First-principles data

DFT-r2SCAN gives orthorhombic calcium hafnate a density of states effective mass for electrons of 0.92 m₀, an effective density of states for electrons at room temperature of 2.2e+19 cm^-3, a gap to the next-higher conduction band of 0.10 eV, a mh of 1.5 m₀, a mdh* of 2.2 m₀ and an effective density of states at the valence band edge at room temperature of 8.2e+19 cm^-3. r2SCAN+rVV10 gives rhombohedral BaAcPSe (#160) an effective mass of holes in the a–b plane of 0.87 m₀ and an effective hole mass along the crystallographic c axis of 1.2 m₀. r2SCAN+rVV10 shifted to the HSE06 gap predicts that hexagonal GaAlTe₂ (#187) has a computed absorption threshold measured from the band-gap energy of 1.22 eV, a lowest photon energy with direct absorption coefficient α_dir ≥ 10 μm⁻¹ of 2.96 eV, a direct contribution to the absorption coefficient at 589 nm of 0.69 per μm and a maximum theoretical PV efficiency for a 0.5-micrometer-thick absorber (direct absorption only) of 9.4 %. DFT-r2SCAN gives tetragonal SrMg₂Pt₂ (#139) a CIELAB lightness of 76, a color coordinate a* of -2, a CIE 1976 b* coordinate of 0.00 and a CIELAB chroma C* of 3. r2SCAN+U+rVV10 predicts that MnGa2I8 (C2/m) has an average spin moment per Mn atom including induced moments of 5 Bohr magnetons. DFT-r2SCAN predicts that tetragonal Sc₂Zr₂Ag (#139) has an electron occupation of the 3d subshell per scandium atom of 1.8, an occupied Sc 3d band centre relative to EF of -1.03 eV, an electron occupation of the 4d subshell per zirconium atom of 3.2, an occupied Zr 4d band centre relative to EF of -1.19 eV, an electron occupation of the 4d subshell per silver atom of 9.8 and an occupied Ag 4d band centre relative to EF of -5.20 eV. DFT-r2SCAN predicts that SrGe5 (Imma) has an absorptive part ε2 of the interband dielectric function averaged from 800 to 2500 nm of 25. DFT-r2SCAN predicts that tetragonal Ti₄NbFe₅ (#123) has an average Bader charge of Ti of 1.29 e, an average Bader charge of Nb of 0.77 e and an average Bader charge of Fe of -1.18 e. DFT-HSE06 predicts that monoclinic GeSi₂As₃ (#12) has a computed minimum vertical gap between the valence and conduction bands of 1.54 eV and a computed band gap including spin-orbit coupling of 1.24 eV. DFT-r2SCAN gives monoclinic BaIrIn (#12) a Vzz at the Ba nucleus of -10.2 ×10²¹ V/m², a Ba-site field-gradient asymmetry parameter of 0.21, a magnitude of the Ba quadrupole coupling constant of 58.0 MHz, a position of the highest-frequency peak in the barium NQR spectrum of 29.2 MHz, a Vzz at the In nucleus of 17.0 ×10²¹ V/m² and an In-site field-gradient asymmetry parameter of 0.04. DFT-r2SCAN gives rhombohedral Sr₂Pd₆GaAs (#166) an average Bader charge of Sr of 1.46 e, an average Bader charge of Pd of -0.53 e, an average Bader charge of Ga of 0.45 e and an average Bader charge of As of -0.18 e. r2SCAN+rVV10 predicts that rhombohedral Cu₄GaTe₅ (#160) has a position of the reflectivity dip of 540 nm and a R_min at the reflectivity dip of 15 %. r2SCAN+rVV10 predicts that monoclinic Sr(XeF₂)₃(PF₆)₂ (#12) has a rate of change of the band gap with pressure of -6.5 meV/GPa, a computed band-gap deformation potential dE_g/d ln V of 0.14 eV, a computed volume deformation potential of the minimum direct band gap of 0.02 eV and a bulk modulus of elasticity of 21.2 GPa. DFT-r2SCAN gives BaZrV2O8 (P-3m1) an average Bader charge of Ba of 1.69 e, an average Bader charge of Zr of 2.75 e, an average Bader charge of V of 2.28 e and an average Bader charge of O of -1.12 e. DFT-r2SCAN gives rhombohedral ScHfSb₂ (#166) a (ρλ)_max (worst transport axis) of 19.4 ×10⁻¹⁶ Ω m². DFT-r2SCAN gives tetragonal NaCuC₂ (#123) a CBM effective mass of 0.35 m₀.